DFT results

Compound, Space group, Case, Method, Electronic density of states near the Fermi level (within about 0.4 eV) [states/eV per atom]
Sr3Ca5, "R-3m, #166", -, r2SCAN+D3(BJ), 1.089
Hf5NbN6, "R32, #155", "Sn_Hf (site 2 of 2), 20% Sn doping", r2SCAN meta-GGA, 0.247